Calculated properties

TaNbAl6 in No. 123, neutral niobium-on-tantalum antisite, 32-atom cell | PBE | electronic density of states near the Fermi level (within about 0.4 eV): 0.166 states/eV per atom
CaMg3F8 in Pm-3m | PBEsol | D_calc: 3.388 g cm⁻³ | mean nearest-neighbour distance: 2.178 angstrom | a: 5.064 angstrom | average distance from Ca to its 8 nearest neighbors: 2.262 angstrom | average distance from Mg to its 8 nearest neighbors: 2.171 angstrom
GaAlPSb in No. 160, selenium on the phosphorus site, 1 in 7 | PBEsol | substitution energy: 0.01 eV
MnFe3 in No. 123, neutral iron vacancy (next to 4 Fe and 4 Mn), 32-atom cell | r²SCAN | electronic density of states near the Fermi level (within about 0.4 eV): 0.754 states/eV per atom | spin polarization near the Fermi level: 12.44 % | total spin moment per cell: 62.43 μB | maximum local spin moment: 2.764 μB
AuSbTe2 in No. 160 | PET-OMAD-S (machine-learned potential) | mean atomic volume: 26.3 A^3/atom
Mg4SnSi3N8 in No. 5, gallium on the silicon site (site 2 of 2), 1 in 6 | PBE | total spin moment per cell: 0.988 μB | maximum local spin moment: 0.101 μB
MoNi3 in No. 59 | PBEsol | electronic density of states near the Fermi level (within about 0.2 eV): 0.780 states/eV per atom
Hf4S4TeSe3, isolated sheet | PET-MAD-S 1.6 (machine-learned potential) | highest Gamma-point phonon wavenumber of the calculated cell: 299.2 cm^-1
Ga2SeS in P-3m1, sheet, 4 layers | HSE06@PBE | theoretical direct gap Eg,dir: 2.270 eV
RhSi, (010) slab, about 9 Å thick, with Ir for the outermost Rh | r²SCAN | E_vac − EF: 4.77 eV
Hg4ZnSeTe4 in No. 160 | PET-OMat-S (machine-learned potential) | Voigt–Reuss–Hill shear modulus: 15.33 GPa | Young's modulus (Voigt–Reuss–Hill average): 40.28 GPa | c11: 60.05 GPa | c12: 25.39 GPa | c13: 21.77 GPa | c33: 66.08 GPa
HgCdS2 in No. 8, neutral mercury vacancy (site 2 of 3), 36-atom cell | LDA | theoretical largest eigenvalue gap in the neighborhood of the Fermi level: 0.317 eV | theoretical E_LUMO − E_HOMO: 0.000 eV